## ScGeSbTe4 (R3m)
optB86b-vdW results
mean density of states in a window of roughly ±0.2 eV centred on E_F: 0.121 states/eV per atom